gaseous HfCp⁺, singlet, cation of: (cyclopentadienyl)hafnium
functional: PBE0-D3(BJ)//ωB97X-D3(BJ)
remark: a ground state's spin is unsure
singlet-to-triplet electronic energy change: -0.04 eV

gaseous Fe(chd)(CO)2, name: dicarbonyl(1,3-cyclohexadiene)iron
functional: PBE0-D3(BJ)//ωB97X-D3(BJ)
remark: the triplet is spin-contaminated, so the true gap may differ much; a ground state's spin is unsure
singlet-to-triplet electronic energy change: -0.07 eV

gaseous Y(iPr-fmd)2⁻, singlet, anion of: bis(N,N'-diisopropylformamidinato)yttrium
functional: r2SCAN-D4//ωB97X-D3(BJ)
remark: a ground state's spin is unsure; more diffuse functions might bind the anion more; the ion is at best metastable
singlet-to-triplet electronic energy change: -0.10 eV

gaseous HfCl2, name: hafnium dichloride
functional: r2SCAN-D4//ωB97X-D3(BJ)
singlet-to-triplet electronic energy change: 0.20 eV

gaseous ScF, name: scandium monofluoride
functional: ωB97M-V//ωB97X-D3(BJ)
remark: spin-contaminated
singlet-to-triplet electronic energy change: 0.17 eV

gaseous PdCp(NH2), name: amido(cyclopentadienyl)palladium
functional: PBE0-D3(BJ)//ωB97X-D3(BJ)
singlet-to-triplet electronic energy change: 0.08 eV

gaseous Cu(OAc)2⁺, singlet, cation of: bis(acetato)copper
functional: ωB97M-V//ωB97X-D3(BJ)
singlet-to-triplet electronic energy change: 0.67 eV

gaseous TeOF⁻, singlet, anion of: fluorooxotellurium
functional: B2GP-PLYP-D3(BJ)//ωB97X-D3(BJ)
singlet-to-triplet electronic energy change: 0.37 eV